a-Al2O3 with OH coverage of 7.2 nm⁻², Al atom (in C6H19AlN3; bonded to 3 N, and to O of the surface) of reacted Al(NMe2)3 (turned into C6H19AlN3 (with H from the slab, on Al and O)), coverage 0.90 × 10¹⁴ cm⁻² by r²SCAN ΔSCF on r²SCAN+rVV10 geometries (remark: not checked against measurements; one small patch, and a learned potential made the glass; the surface is metastable, as it has a lower form; other products may be lower) → core-level Al 2p3/2 binding-energy shift (relative to Al bonded to 3 N in gaseous Al(NMe2)3) 0.58 eV, initial-state part of the Al 2p3/2 shift (relative to Al bonded to 3 N in gaseous Al(NMe2)3) 1.30 eV, final-state (screening) part of the Al 2p3/2 shift (relative to Al bonded to 3 N in gaseous Al(NMe2)3) -0.72 eV